DFT results

Compound  System  Theory  Remark  E_slab+ads − E_slab − E_ads,free [eV]
RuCp2 adsorbed on α-cristobalite SiO2(101) with 2.4 OSiMe3 and 2.4 OH per nm²  coverage 0.61 per nm², intact  rev-vdW-DF2//r²SCAN+rVV10  not checked against measurements; one of several forms of this termination  -0.43
BuNH2 adsorbed on hydroxylated α-Al2O3(0001), with 15.3 bridging OH per nm²  molecularly adsorbed at 0.73 per nm²  ωB97M-V//r²SCAN+rVV10  not checked against measurements  -0.80
NH adsorbed on the Ru(0001)(2×2)-O surface with O in hcp hollows at 1/4 ML  molecularly adsorbed at 0.99 per nm²  r²SCAN+rVV10  not checked against measurements  -4.72
ScCp3 adsorbed on bare Cu(111)  molecularly adsorbed at 1.14 per nm²  r²SCAN+rVV10 in VASP  this method missed its lab check; partly dissociated, with a bond stretched by over 18%  -1.32
CO on Si(111) whose top Si atoms each carry one H  molecularly adsorbed at 0.87 per nm²  RPBE-D3//r²SCAN+rVV10  not checked against measurements  -0.10
CoCp(CO)2 adsorbed on hydroxylated monoclinic HfO2(-111), with 2.3 terminal OH, 2.3 bridging OH and 2.3 H2O per nm²  molecularly adsorbed at 0.76 per nm²  ωB97M-V//r²SCAN+rVV10  not checked against measurements  -0.82
H2O adsorbed on bare Au(111)  coverage 0.86 per nm², intact  rev-vdW-DF2  the same calculation in r2SCAN+rVV10 missed its lab check; the real surface's reconstruction is left out  -0.24
BuSH adsorbed on bare C54-TiSi2(001)  molecularly adsorbed at 0.64 per nm²  optB88-vdW  not checked against measurements; the thin slab distorts; the surface is metastable, as it has a lower form  -1.48